We ran PBE on M'-YTaO4 [P2/c] (remark: doubtful: it includes the strain energy of another functional's geometry) and found that its energy relative to the P-4m2 structure is -234.9 meV/atom.

We ran PBEsol on SnHfO4 [#65] and found that its energy relative to the P-4m2 structure is -64.73 meV/atom.

When CdZnTe2 [#122] is calculated with MACE-MPA-0 (machine-learned potential), the energy relative to the P-4m2 structure is -7.41 meV/atom.